## amorphous Si2N2O with NH2, OH and NH surface densities of 1.7, 3.4 and 3.4 nm⁻², respectively, etch step (*NH)(*O)SiF2 + HF(g) + HF(g) → (*NH)SiF3 + *OH + HF(g) (HF breaking the Si-O back bond, with a second HF as the proton's relay; once the site has reacted with 1 HF), at the Si that starts bonded to F at 1.58, F at 1.60, O at 1.62 and N at 1.68 Å, whose 1.62 Å bond breaks, 1.18 nm² cell
rev-vdW-DF2//r2SCAN+rVV10 results
remark: not checked against measurements; a proton is already shared or passed in the adsorbed state; one patch of a glass that a learned potential made; one site of one small amorphous model; the surface is metastable, as it has a lower form
total adsorption energy of the two co-adsorbed reactants (negative for exothermic adsorption): -1.67 eV

## amorphous ternary oxide containing gallium and zinc in a mole ratio of 1 to 1, O atom (bonded to 1 Ga and 2 Zn at 1.83 to 1.93 Å), defect-free, quenched sample 7
r2SCAN with semicore states results
remark: such values missed their lab check; a learned potential made the glass
¹⁷O C_Q: 5.99 MHz

## diffusion of Si along the (11-22)[1-100] symmetric tilt GB in hcp Ru
DFT-PBEsol results
remark: the same calculation in r2SCAN missed its lab check
E_a along [1-100], with any defect formation energy included: 4.02 eV
E_a along [11-2-3], with any defect formation energy included: 3.75 eV
activation energy in the easiest direction minus the bulk value: -0.87 eV
effective boundary activation energy with segregation, Q_gb + E_seg, minus the bulk activation energy (lowest-Q direction): -1.22 eV

## Ni2Al3 (space group P-3m1), randomly placed F atoms on Ni sites, 6.0 per 100 lattice sites, or 15% of the Ni sites
LDA on PBEsol geometries results
remark: many defects may have changed form on relaxing
density of states at the Fermi level: 0.26 states/(eV atom)

## otherwise H-covered Si(110), band of the bend of SiH bonded to three Si (4 modes per cell) beside the reacting site before the step Ga(CH3)3(g) → Ga(CH3)2* + CH3* (at two bonded surface atoms (bare Si and bare Si)), 1.3 nm² cell
DFT-PBEsol results
remark: not checked against measurements; rough, from few k-points
in-plane infrared intensity I_x + I_y per cell: 1100 km/mol

## a single W adatom on one layer of pseudomorphic Ru on Pt(111)
transition-state theory on PBEsol results
remark: not checked against measurements; the adatom is metastable, as it's lower once it enters or rearranges the surface; the added element's arrangement is assumed; the prefactor is assumed, and may be tenfold off
per-path rate constant for adatom exchange with a surface atom at 25 °C: 0.060 s⁻¹
per-path rate constant for adatom exchange with a surface atom at 100 °C: 49 s⁻¹
per-path rate constant for adatom exchange with a surface atom at 250 °C: 110000 s⁻¹
per-path rate constant for adatom exchange with a surface atom at 400 °C: 8.7e+06 s⁻¹

## polar orthorhombic (Pca21) Hf0.5Zr0.5O2 with Y on 12.5% of the cation sites and F on 6.25% of the anion sites, stress-free, one quasi-random Hf14Zr14Y4O60F4 cell
HSE06 on r2SCAN+rVV10 geometries results
remark: not checked against measurements
calculated band gap (counting any defect levels): 5.72 eV

## gas-phase dissociative electron attachment e⁻ + CoCl2(SMe2) → CoCl(SMe2) + Cl⁻
CCSD(T)//ωB97X-D3(BJ) results
remark: not checked against measurements
thermochemical reaction threshold ΔE(0 K): 0.10 eV

## monoclinic hafnium oxide (space group P21/c), substitutional Lu on the Hf site neighboring substitutional S on the O site, charge +3, at a 3-fold site of O, C1 symmetry, local vibrational mode: the highest of 2, mainly a stretch of O-S
DFT-r2SCAN results
remark: its lab check passed, but had no case like this
isotopic shift of the harmonic frequency on replacing the defect's ³²S with ³⁴S: -9.4 cm⁻¹
harmonic isotopic shift on replacing ¹⁶O with ¹⁸O at a site 1.57 Å from the defect's S: -25.9 cm⁻¹

## nickel monosilicide (space group Pnma), Ir impurity, rich limits set by the pure elements or spontaneous vacancies, ignoring other compounds
optB86b-vdW on r2SCAN geometries results
remark: the same calculation in r2SCAN missed its lab check; this route is in doubt
equilibrium activation energy for diffusion by the Si vacancy mechanism, relative to its most stable site (Ni-rich limit): 2.80 eV
equilibrium E_a for Si-vacancy-assisted diffusion from the ground-state site, Si-rich: 5.74 eV

## initially bare β-Si3N4(10-10), then modified (2 N replaced by 3 O: 6.0 per nm²), recoil ejection of SiO from the surface, kick along the outward normal to the group SiO as a whole with ligands that it shared with its neighbours, which has 3 Si-O and 1 O-Si bonds to the surface and whose Si lies 2.42 Å below the highest atom, 1.32 nm² cell at 0 K
DFT-r2SCAN results
average Bader charge on the bonded Si neighbours prior to recoil: 3.19 e

## O_i near the a-HfO2/a-InGaZnO4 interface, 0.7 Å into the amorphous InGaZnO4 from interface 1, bonded to 1 In + 1 O at charge +1, bonded to 1 Ga + 1 In + 1 Zn at charge -2, Fermi level at the VBM of amorphous InGaZnO4, against O2 molecules
DFT-r2SCAN results
remark: one site in one model; includes a wider rearrangement of the stack; the defect moves or rebonds away from this site; not converged with the cell's size; its depth differs with its charge; not checked against measurements
formation energy of the -2 charge state: 3.63 eV

## adsorbate-free GaAs(110), etch step *GaCl2 + HCl(g) → *GaCl2-Cl + H (on 1 As), where Cl is shared with Ga (HCl splitting its H-Cl bond; once the site has reacted with 2 HCl), 1.35 nm² cell
HSE06-D3(BJ)//r2SCAN+rVV10 results
remark: not checked against measurements; the molecule first splits at other atoms
barrier from an intermediate, ΔE_a: 1.12 eV
relative TS energy (separated reactants = 0): -0.08 eV
reverse barrier from an intermediate: 1.55 eV

## (101)-oriented α-cristobalite SiO2 with 4.9 × 10¹⁴ surface NH2 groups/cm², N atom (in C6H18N3Zr; bonded to 2 C and Zr; one of 3 alike) of the adsorbed product of the step N-H* + Zr(NMe2)4 → N-Zr(NMe2)3* + HNMe2, coverage 0.61 per nm²
r2SCAN ΔSCF on r2SCAN+rVV10 geometries results
remark: its lab check passed, but had no case like this; one of several forms of this termination; the surface is metastable, as it has a lower form; the product may have lower forms
N 1s BE (vs. E_vac of the adsorbate-free surface, one-point calibration to experiment): 401.85 eV

## Al3Ru2 (space group I4/mmm), substitutional Si on the Ru site
DFT-r2SCAN results
remark: not checked against measurements; may not be converged with the cell's size
solution energy of Si relative to bulk Si and bulk Ru: 2.20 eV

## hafnon (hafnium silicate), substitutional P on the Si site neighboring substitutional Y on the Hf site, in its lowest form at each charge
DFT-HSE06 results
remark: the supercell may bias an open shell's anisotropy; not checked against measurements
shift of the defect formation energy on -1.5% hydrostatic volume change, q = +1, Fermi level pinned at the valence band maximum: 155 meV
shift of the defect formation energy on +1.5% hydrostatic volume change, q = +1, Fermi level pinned at the valence band maximum: -172 meV
ΔE_form (+2% biaxial strain, (001) plane, q = +1, E_F at VBM): -435 meV
strain-induced shift in formation energy for the lowest-energy defect orientation, uniaxial stress along [100], -1% strain, q = +1, E_F = E_VBM: 86 meV
strain-induced shift in formation energy for the lowest-energy defect orientation, uniaxial stress along [100], +1% strain, q = +1, E_F = E_VBM: -126 meV

## gas-phase reaction of RuCl4 with HCl giving the oxidative-addition product RuHCl5
PW6B95-D3(BJ) on a saddle from the learned potential OrbMol-v2 results
remark: not checked against measurements; DFT didn't confirm this saddle; a ground state's spin is unsure
E(TS) − E(separated reactants), triplet path: 191.4 kJ mol⁻¹

## titanium monosilicide (space group Pnma), site-exchange disorder, long-range order parameter 0.90, where 1 is ordered and 0 random, begun with parallel moments
DFT-PBEsol results
remark: relaxed without spin
d_min(Si–Si): 2.27 Å
minimum Si–Ti nearest-neighbor distance: 2.40 Å
d_min(Ti–Ti): 2.42 Å

## hydroxylated (0001) surface of α-Al2O3 at a bridging OH coverage of 15.3 nm⁻², band of the Al-O stretch of OH bonded to two Al (mixed with the symmetric Mo-F stretch of F bonded to Mo; 3 modes per cell) at the reacting site after the step O-H* + MoF6 → O-MoF5* + HF, 1.4 nm² cell
r2SCAN+rVV10 results
remark: such values missed their lab check in r2SCAN+rVV10; the product may have lower forms; less sure, as it couples to atoms that were held
lower end of the band's harmonic frequency range: 685 cm⁻¹
ω_harm (highest mode of the band): 708 cm⁻¹
harmonic vibrational frequency for an electric field normal to the surface: 688 cm⁻¹
harmonic frequency ω as probed by a surface-parallel IR field: 697 cm⁻¹

## diamond (carbon), Be-vacancy complex, charge -2, spin 1, about C3v symmetry, nucleus: C with 4 C at 1.52 to 1.56 Å, 1.52 Å from the atom with the most spin, mean of 3 alike
DFT-HSE06 results
A_iso(¹³C): -8.80 MHz
anisotropic ¹³C HFC A_aniso (A∥ = A_iso + 2A_aniso): 0.58 MHz
net unpaired spin inside the atomic Voronoi polyhedron: -0.006 electrons
net s-electron spin within the atom's projector augmented-wave sphere: -0.003 electrons
integrated p spin density inside the atomic PAW sphere: -0.012 electrons

## one Si atom on free-standing monolayer 1H-WS2 with a double S vacancy spanning both faces at minimum separation
transition-state theory on rev-vdW-DF2 on r2SCAN+rVV10 geometries results
remark: not checked against measurements; bonds of the sheet break open; rough, by a factor of ten or more; no tunnelling
log10 of the jump frequency in s⁻¹ from the landing site over the through-membrane barrier at 25 °C: -36.5
log10 of the jump frequency in s⁻¹ from the landing site over the through-membrane barrier at 400 °C: -9.0

## the gas-phase insertion CrO2Cl2 + SiF2 → CrO2(SiClF2)Cl
ωB97X-D3(BJ) results
remark: a species has a lower, rearranged form
entropy of reaction at 298 K and 1 bar: -150.4 J/(mol K)
zero-point energy difference (products minus reactants): 6.0 kJ mol⁻¹

## rutile germanium dioxide, substitutional vanadium on the Ge site, in the growth that favours it most, with chemical potentials relative to the elements of -3.96 eV for V and -1.5 eV for Ge
r2SCAN with HSE06 band edges results
remark: not checked against measurements
charge-state +1 formation energy (E_F at the VB maximum): -1.31 eV
charge-state 0 formation energy (E_F at the VB maximum): 0.03 eV
charge-state -1 formation energy (E_F at the VB maximum): 3.20 eV
E_form (E_F at midgap): 0.03 eV

## bare Ni(111), surface Ni atom (bonded to H and 9 Ni; level with the adsorbate-free surface's top heavy atom; one of 2 alike) beside the adsorbed product of the step N2H4 → NHNH2* + H* (N2H4 dissociates at a bond to H), coverage 1.20 per nm²
r2SCAN ΔSCF on r2SCAN+rVV10 geometries results
remark: its calibration, in a metal, may not carry over; the product may have lower forms; about the mean of a spin-split line
Ni 2p3/2 binding energy (referenced to the Fermi level, calibrated to one measured line): 851.95 eV